First-principles data

gaseous CF3CH2, name: 2,2,2-trifluoroethyl radical by PBE0-D3(BJ)//ωB97X-D3(BJ) (remark: not checked against measurements) => vertical ionization energy 10.82 eV, adiabatic ionization energy (the cation is rearranged) 8.95 eV, vertical electron affinity 0.86 eV, anion vertical detachment energy 1.93 eV
the gas-phase dissociative electron attachment e⁻ + RuI2(CO)4 → RuI(CO)4 + I⁻ by PBE0-D3(BJ)//ωB97X-D3(BJ) (remark: not checked against measurements) => thermochemical threshold energy at 0 K -0.82 eV
otherwise H-passivated Si(110) surface, reaction SiHCl3(g) → SiHCl2* + Cl* (dissociative adsorption) at two bonded surface atoms (bare Ge and bare Ge), 1.25 nm² cell by r2SCAN+rVV10 (remark: not checked against measurements) => adsorption energy before reaction (negative if bound) -0.37 eV, reaction energy (from the separated reactants to the product) -1.63 eV
ordered Hf$_{0.5}$Zr$_{0.5}$O$_{2}$ in Pc, Ga dopant on a Hf site (Ga$_\text{Hf}$), polar orthorhombic phase, Hf and Zr in alternate (001) planes, charge 0, spin 1/2, about C1 symmetry, nucleus: Ga with 6 O at 1.98 to 2.05 Å, part of the defect, 2.03 Å from the atom with the most spin by HSE06 (remark: a lower, rearranged state exists; the isotropic part lacks core polarization) => isotropic ⁶⁹Ga hyperfine coupling a -77.0 MHz, axial ⁶⁹Ga hyperfine coupling b (A∥ = a + 2b) 0.83 MHz
non-crystalline In–Ga–Zn oxide with [In]:[Ga]:[Zn] = 5:1:3, O atom (bonded to 2 In and 1 Zn at 1.98 to 2.12 Å), defect-free, quenched sample 4 by HSE06 on r2SCAN geometries (remark: such values missed their lab check; a learned potential made the glass) => quadrupole coupling C_Q of ¹⁷O 5.92 MHz
diamond-cubic Ge in Fd$\bar{3}$m, P on a lattice site adjacent to P on a lattice site (P$_\text{Ge}$–P$_\text{Ge}$), in its lowest form at each charge by HSE06 (remark: the pair may not be bound) => transition level above the valence band top at a hydrostatic volume change of -1.5% (+1/0) 0.318 eV, transition level above the valence band top at a hydrostatic volume change of +1.5% (+1/0) 0.284 eV, transition level above the valence band top at -2% biaxial strain in the (001) plane in the most favourable orientation (+1/0) 0.207 eV, transition level above the valence band top at +2% biaxial strain in the (001) plane in the most favourable orientation (+1/0) 0.076 eV, transition level above the valence band top at -1% strain under uniaxial stress along [110] in the most favourable orientation (+1/0) 0.210 eV, transition level above the valence band top at +1% strain under uniaxial stress along [110] in the most favourable orientation (+1/0) 0.216 eV
α-cristobalite SiO2(101) with 4.9 single silanols per nm², Zn atom (in C2H5Zn; bonded to C, and to O of the surface) of the adsorbed product of the step O-SiMe3* + ZnEt2 → O-ZnEt* + SiMe3Et (earlier: SiMe3(NMe2) binds at O-H and loses NMe2 as HNMe2), coverage 0.61 per nm² by PBEsol ΔSCF on r2SCAN+rVV10 geometries (remark: its lab check passed, but had no case like this; its calibration, in a metal, may not carry over; the product may have lower forms) => core-level Zn 2p3/2 binding energy (from the vacuum level of the adsorbate-free surface, calibrated to one measured line) 1028.05 eV
bare W(110) surface, MoOF4 adsorbed on a full inhibitor layer of aniline (bound by aniline → C6H6N* + ½ H2; 2.0 per nm²), less one molecule per cell,, 1.48 nm² cell by transition-state theory on rev-vdW-DF2//r2SCAN+rVV10 (remark: not checked against measurements; with estimated vibrations) => Arrhenius activation energy of molecular desorption (400 °C) 4.06 eV, log10 of the rate constant of molecular desorption in s⁻¹ (250 °C) -20.7, log10 of the rate constant of molecular desorption in s⁻¹ (400 °C) -11.9, log10 of the rate constant of molecular desorption in s⁻¹ (550 °C) -6.4
gas-phase dissociation CoCp(CO)(N2)⁺ → Co(CO)(N2)⁺ + Cp by ωB97M-V//ωB97X-D3(BJ) (remark: not checked against measurements; the double hybrid and the other functionals disagree) => dissociation energy at 0 K 2.94 eV
amorphous InGaZnO4, O atom (bonded to 3 In; 3.19 Å from the defect) at interstitial H (charge -1; as a hydroxyl; nearest metals Zn at 2.6 Å, Ga at 2.7 Å, In at 2.7 Å, Zn at 2.8 Å and Ga at 2.8 Å) by LAK on r2SCAN geometries (remark: such values missed their lab check; a learned potential made the glass; metals trap two of the electrons, and in HSE06 such forms are almost never as stable as charge +1) => quadrupole coupling C_Q of ¹⁷O 4.93 MHz
(111) surface of copper, initially bare, with 6.1 bromine atoms added per square nanometer, recoil ejection of Br from the surface, kick along the outward normal to the Br atom, which has 3 Br-Cu bonds to the surface and is outermost, 0.66 nm² cell at 0 K, one trajectory after a recoil of 3.639 eV by r2SCAN molecular dynamics => kinetic energy of the Br along the normal (at 17.52 fs) 3.09 eV, kinetic energy of the Br along the normal (at 38.69 fs) 2.19 eV, kinetic energy of the Br along the normal (at 64.34 fs) 1.43 eV, kinetic energy of the Br along the normal (at 90.43 fs) 0.99 eV, kinetic energy of the Br along the normal (at 126.15 fs) 0.70 eV
layered hexagonal (held flat) AlN with Ca on 12.5% of the cation sites and Ti on 12.5% of the cation sites, stress-free, one quasi-random Al36Ca6Ti6N48 cell by r2SCAN+rVV10 => effective coordination number of N 4.3, mean bond length of N 1.977 Å
amorphous Al$_{2}$O$_{3}$ with 7.2 OH/nm², bis(ethylcyclopentadienyl)ruthenium adsorbed, 1.11 nm² cell by optB88-vdW//r2SCAN+rVV10 (remark: not checked against measurements; includes a surface proton's move; one patch of a glass that a learned potential made; the slab has a lower form) => molecular adsorption energy (negative if bound) -1.34 eV
bare Ru(0001), bis(2,4-dimethylpentadienyl)ruthenium adsorbed on a full inhibitor layer of acetylacetone (enol) (bound by Hacac → C5H7O2* + ½ H2; 2.5 per nm²), less one molecule per cell,, 1.57 nm² cell by transition-state theory on r2SCAN+rVV10 (remark: not checked against measurements; with estimated vibrations) => Arrhenius activation energy of molecular desorption (250 °C) 0.98 eV, log10 of the prefactor of molecular desorption in s⁻¹ (250 °C) 18.9, log10 of the rate constant of molecular desorption in s⁻¹ (150 °C) 7.3, log10 of the rate constant of molecular desorption in s⁻¹ (250 °C) 9.5, log10 of the rate constant of molecular desorption in s⁻¹ (350 °C) 11.0
aqueous [ZrCl3(OH)2(H2O)]⁻, octahedral, singlet by ωB97M-V/SMD//B3LYP-D4 with 12 explicit outer waters => total intrinsic atomic orbital charge on the outer waters -0.05 e
gas-phase dissociative ionization e⁻ + InMe(NH2) → InMe + NH2⁺ + 2 e⁻ by ωB97M-V//ωB97X-D3(BJ) (remark: not checked against measurements) => thermochemical threshold energy at 0 K 12.75 eV
non-crystalline In–Ga–Zn oxide with [In]:[Ga]:[Zn] = 1:3:6, Zn atom (bonded to 4 O and 1 H; to 5 O without the defect; 1.68 Å from the defect) at an O vacancy holding two H (charge 0; as two H on metals; the missing O was bonded to 1 Ga and 3 Zn; nearest metals Ga at 1.9 Å, Zn at 2.0 Å, Zn at 2.0 Å, Zn at 2.3 Å and Ga at 3.4 Å) by LAK on r2SCAN geometries (remark: such values missed their lab check; a learned potential made the glass) => quadrupole coupling C_Q of ⁶⁷Zn 18.8 MHz
pristine Ir(111), C atom (bonded to 2 O and C) of intact adsorbed acetic acid, coverage 0.98 per nm² by r2SCAN ΔSCF on r2SCAN+rVV10 geometries => core-level C 1s binding energy (from the Fermi level, calibrated to one measured line) 287.72 eV
fragmentation of the cyclic adsorbate C(CH$_{2}$CH$_{3}$)(SiI$_{2}$)CHCHCHCH into ethyl-Cp and SiI$_{2}$ adspecies on the nickel/silicon-terminated (111) facet of NiSi by RPBE//rev-vdW-DF2 (remark: not checked against measurements; the surface itself rearranges; a bond is so stretched that an adsorbate may be little more than its pieces) => reaction energy (each species adsorbed separately) -0.81 eV
reaction Ru(C6H6)(chd)* → Ru(chd)* + C6H6* on Ru/Si-terminated CsCl-type RuSi(110), chd: 1,3-cyclohexadiene by RPBE//rev-vdW-DF2 (remark: only an estimate, as no saddle converged; the reactant is unbound in this method, so this means little) => activation barrier from the adsorbed reactant 2.72 eV
Au in Fm-3m, free-standing 1.19 nm thick (111) film, 5 atomic layers, 300 K, current along [10-1], by projection on atomic spheres by r2SCAN => share of the ballistic conductance (layer 1 from the top) 21.1 %, share of the ballistic conductance (layer 2 from the top) 19.1 %, share of the ballistic conductance (layer 3 from the top) 19.6 %
α-SnO, H dopant on an O site (H$_\text{O}$) by DD-RSH-CAM (remark: a further charge may be stable; this method missed its lab check) => highest stable charge 1 e, lowest stable charge 0.00 e
non-crystalline In–Ga–Zn oxide with [In]:[Ga]:[Zn] = 4:1:1, In atom (bonded to 6 O; 3.96 Å from the defect) at interstitial H (charge -1; as a hydroxyl; nearest metals In at 2.5 Å, Zn at 2.6 Å, In at 2.7 Å, In at 2.7 Å and In at 3.0 Å) by LAK on r2SCAN geometries (remark: such values missed their lab check, which had only other elements; a learned potential made the glass; it may ionize in a larger cell; metals trap two of the electrons, and in HSE06 such forms are almost never as stable as charge +1; the sign means little, as η is near 1) => quadrupole coupling C_Q of ¹¹⁵In 138 MHz
gas-phase ion-pair formation e⁻ + TiCl2(NEtMe) → TiCl(NEtMe)⁺ + Cl⁻ + e⁻ by PBE0-D3(BJ)//ωB97X-D3(BJ) (remark: not checked against measurements) => thermochemical threshold energy at 0 K 7.60 eV
GaP in F$\bar{4}$3m, interstitial Na atom at an intrinsic stacking fault (ISF) on (111), charge +1 by r2SCAN (VASP) (remark: not checked against measurements; uncertain by about 0.005 eV from the potential step across the fault) => segregation energy (on the lowest site in the fault, negative if bound, from the side of the polar fault on which the guest's energy is lower) -0.548 eV
non-crystalline In–Ga–Zn oxide with [In]:[Ga]:[Zn] = 1:1:4, O atom (bonded to 4 Zn; 3.03 Å from the defect) at interstitial H (charge -1; as H on metal; nearest metals Zn at 1.7 Å, Zn at 1.7 Å, In at 2.8 Å, Ga at 3.0 Å and Zn at 3.4 Å) by r2SCAN (remark: not checked against measurements; a learned potential made the glass; usually not the lowest form at this charge; without the cell's charged background, about 0.2 eV higher per unit of positive charge; with the core hole its sign may differ) => initial-state O 1s binding-energy shift (relative to its element's mean in the defect-free film) 0.17 eV, initial-state O 1s binding-energy shift (relative to the same atom without the defect) 0.08 eV
an isolated pair of neutral Fe and Rb atoms, lowest electronic state found, relative to the separate atoms by scalar-relativistic Hartree-Fock (remark: not checked against measurements) => interaction energy (0.6 Å apart) 891.1 eV, interaction energy (0.7 Å apart) 526.0 eV, interaction energy (0.8 Å apart) 311.0 eV, interaction energy (0.9 Å apart) 187.5 eV, interaction energy (1 Å apart) 119.5 eV, interaction energy (1.1 Å apart) 77.90 eV
gas-phase DEA reaction TaF(NH$_{2}$) + e⁻ → Ta(NH$_{2}$)⁻ + F by r2SCAN-D4//ωB97X-D3(BJ) (remark: not checked against measurements; a ground state's spin is unsure) => thermochemical threshold energy at 0 K 6.43 eV
B-doped wurtzite GaN with B on 8.33% of cation sites, (0001) film at -1% biaxial strain, one quasi-random Ga44B4N48 cell by HSE06 on r2SCAN+rVV10 geometries (remark: this method missed its lab check) => theoretical band gap (counting any defect levels) 3.5 eV
baddeleyite-type HfO$_{2}$, Si dopant on a Hf site adjacent to the H interstitial (Si$_\text{Hf}$–H$_\text{i}$), charge -1, C1 symmetry, local vibrational mode: the highest of 6, mainly a stretch of Si-H by PBEsol at r2SCAN's lattice => harmonic wavenumber 2604 cm-1
aqueous reaction of HF with Si(NHSiH$_{3}$)(OH)$_{2}$–NHSiH$_{3}$ (a molecular model of silicon nitride) to cleave the Si–N linkage, 3 further explicit waters, etchant at 1 mol/L, associative path by LC-ωPBE-D3(BJ)/SMD//B3LYP-D4 (remark: this method missed its lab check) => Gibbs energy of the reactant complex relative to the separated reactants (25 °C) 28.6 kJ/mol, Gibbs energy of the first transition state relative to the separated reactants (Si-F forms, 25 °C) 53.7 kJ/mol, Gibbs energy of the first intermediate relative to the separated reactants (adduct, 25 °C) -10.8 kJ/mol, Gibbs energy of the second intermediate relative to the separated reactants (adduct, 25 °C) -4.1 kJ/mol, Gibbs energy of the second transition state relative to the separated reactants (Si-N breaks, 25 °C) 3.9 kJ/mol, Gibbs energy of the product complex relative to the separated reactants (25 °C) -28.3 kJ/mol
Br atom loss from gaseous TeOBr$_{2}$ to form TeOBr by r2SCAN-D4//ωB97X-D3(BJ) (remark: not checked against measurements) => bond dissociation energy at 0 K 2.15 eV